CRh3Tm [Pm-3m, cubic] by HSE06 -> intrinsic carrier conc. (T = 300 K) 4.7e+20 per cm³, intrinsic carrier conc. (T = 600 K) 4.9e+20 per cm³, intrinsic carrier conc. (T = 900 K) 5.6e+20 per cm³
YBiSe3 [P21/m] by HSE06+SOC -> intrinsic carrier conc. (T = 600 K) 2e+15 per cm³, intrinsic carrier conc. (T = 900 K) 1.2e+17 per cm³
B6Rh8Sr3 [Fmmm, orthorhombic] by r2SCAN+SOC (remark: The undoped crystal's own electrons and holes change the coefficient by 10 μV/K or more up to 10²¹ per cm³ at 300 K, up to 10²¹ at 600 K and up to 10²¹ at 900 K, and the second set's often at heavier doping and lower temperature too. Those values, of which some even have their sign reversed, hang on the overlap, and on giving electrons and holes the same relaxation time. r2SCAN can close a real gap. HSE06 gives these bands no gap) -> intrinsic carrier conc. (T = 300 K) 1.8e+21 per cm³, intrinsic carrier conc. (T = 600 K) 1.9e+21 per cm³, intrinsic carrier conc. (T = 900 K) 2.1e+21 per cm³
half-Heusler IrSbTi by HSE06+SOC -> intrinsic carrier conc. (T = 900 K) 2.1e+16 per cm³